First-principles data

At the r2SCAN level, IrNi₂ in Cmcm, no. 63 shows a bare conduction-electron plasma energy Ep of 5.12 eV, an unscreened plasma energy (minimum over polarisation directions) of 3.88 eV, a LSPR quality factor −ε′/ε″ (λ = 633 nm) of 0.54, an αs (opaque sample) of 27 %, a luminous transmittance of a 10 nm thick film of 13 % and an average imaginary part of the interband relative permittivity (800–2500 nm) of 72.